DFT results

Task: estimate the r2SCAN+rVV10 result for La₅PTe₄ (I4/mmm).
Answer: mean interband ε2 from 800 to 2500 nm 8.4

Task: estimate the r2SCAN result for BiPt₄P (C2/m).
Answer: electrons per atom (filled shells, Pt 5d) 9.0, band centre from the Fermi level (filled shells, Pt 5d) -3.58 eV, electrons per atom (filled shells, Bi 6s) 1.9, band centre from the Fermi level (filled shells, Bi 6s) -10.82 eV, electrons per atom (filled shells, Bi 6p) 2.8 and band centre from the Fermi level (filled shells, Bi 6p) -4.24 eV

Task: estimate the HSE06 result for CuCaSrO₃ (C2/m).
Answer: sizes of the largest moments within atomic spheres (Cu) 0.64 μB

Q: What does r2SCAN give for Ba6PdPtAu (P-31c)?
A: The states at the Fermi level is 0.56 per eV per atom.